First-principles data

[DFT-HSE06] Li4Nb4WMo4B27 [P31m]: calculated band gap = 0.00 eV
[DFT-r2SCAN] Sc3Ni20P6 [Fm-3m]: bulk modulus = 199 GPa
[DFT-r2SCAN] InN₅Y₄ [P3m1, trigonal]: density = 6.04 g/cm³, energy above competing phases = 26 meV/atom, cohesive energy = 5.84 eV/atom, states at Fermi level = 0.08 per eV per atom
[DFT-r2SCAN] Fe₃NbO₆ [Cc, monoclinic]: magnetic moment = 0.00 μB per atom